Calculations on La2Ni3MnSi4 (P-4m2) with DFT (r2SCAN) yield a density of states within about 0.2 eV of the Fermi level of 0.512 states/eV per atom, a spin polarisation near the Fermi level of 7.45 %, a shear modulus (Hill average) of 64.36 GPa, a Young's modulus (Hill average) of 162.7 GPa, an elastic constant C11 of 201.8 GPa and an elastic constant C12 of 55.15 GPa.
Calculations on In4GeBi2Te (I-42m) with PET-OMAD-S+D3(BJ) (machine-learned potential) yield a shear modulus (Hill average) of 13.19 GPa, a Young's modulus (Hill average) of 35.72 GPa, an elastic constant C11 of 52.56 GPa, an elastic constant C12 of 35.55 GPa, an elastic constant C13 of 34.73 GPa and an elastic constant C33 of 52.42 GPa.
With vdW-DF-C09, we obtain for BaAg2CuF8 (I-4) (at 5 GPa) (remark: doubtful: the run may have ended in a false, metastable or unconverged electronic or spin state) a density of states within about 0.4 eV of the Fermi level of 0.369 states/eV per atom and a largest spin moment on one atom of 0.000 μB.
With DFT (r2SCAN), we obtain for tetragonal SrPbW2Se8 (I-4) a formation energy of -0.6 eV per atom.
With DFT-PBEsol, we obtain for trigonal V2Co (P-3m1) a formation energy of -0.1 eV per atom.
Calculations on brookite TiO2 (Pbca) with DFT (LDA) yield a calculated smallest direct gap of 2.180 eV. Experimentally, TiO2 (Pbca) has a band gap of 3.2 eV (brookite, direct).
Calculations on tetragonal MgTaCo4Ga2 (P4/mmm) with optB88-vdW yield a net magnetic moment of 0.1 μB per atom.
With DFT (r2SCAN), we obtain for LiCd2GaSe3S (Cm) (Cm order with 67% unlike pairs) a volume of 25 Å³ per atom.
With rev-vdW-DF2, we obtain for trigonal W2SSeTe2 (P3m1) a volume of 22 Å³ per atom.
Calculations on orthorhombic Zn4SSe2Te (C222) with DFT-PBEsol yield a formation energy of -0.6 eV per atom.
With DFT (r2SCAN), we obtain for orthorhombic PbHfSe3 (Amm2) a volume of 29 Å³ per atom.
Calculations on tetragonal Sr3TiFe2O9 (P4/mmm) (uniaxial strain ε = +0.8% along [110]) with hybrid DFT (HSE06) yield a calculated band gap of 0.0 eV.
With DFT (r2SCAN), we obtain for Fe4NiGa2 (R-3m) (+1.5% biaxial strain in the (0001) plane) a net magnetic moment of 1.5 μB per atom.
With DFT-PBEsol, we obtain for IrNi5 (P-62m) a volume of 11 Å³ per atom.
With Stillinger-Weber (force field), we obtain for tetragonal HgCd4S5 (I-4) (remark: without LO-TO splitting) a highest zone-center phonon frequency of 377 cm⁻¹.
Calculations on monoclinic Ca2Mg3Cu2 (C2/m) with DFT-PBEsol yield a formation energy of -0.1 eV per atom.
Calculations on monoclinic C8H8Cl4 (P2_1/c) with HSE06+D3 yield a volume of 13 Å³ per atom.
With DFT-PBEsol, we obtain for rhombohedral CoIrGeSi3 (R3m) a lowest optical phonon at the zone centre (negative if imaginary) of 100.7 cm⁻¹.
Calculations on monoclinic BaAgNiAl5 (C2/m) (uniaxial strain ε = -1.5% along [010]) with DFT (r2SCAN) yield a density of states within about 0.4 eV of the Fermi level of 0.302 states/eV per atom, an energy relative to the unstrained cell of 1.612 meV/atom and a uniaxial stress, positive in tension of -1.762 GPa.
With r²SCAN+D3(BJ), we obtain for rhombohedral TiSnPtS6 (R3) a lattice constant a of 6.122 Å, a lattice constant c of 17.24 Å, a density of 4.934 g/cm³ and a mean distance to the nearest neighbour of 2.412 Å.
With PET-OMat-S+D3(BJ) (machine-learned potential), we obtain for IrSi4O10 (P4/ncc) a volume of 14 Å³ per atom.
Calculations on a freestanding sheet of Ti2SSe3 with DFT (r2SCAN) yield a density of states within about 0.2 eV of the Fermi level of 0.206 states/eV per atom.
Calculations on monoclinic Os2Al3Ga (C2) with vdW-DF3-opt1 yield a mean electron effective mass of 0.54 electron masses.
Calculations on Au3Ni4 (C2/m) (spins ferromagnetic) with TM (remark: doubtful: it includes the strain energy of another functional's geometry) yield a formation energy of 0.1 eV per atom.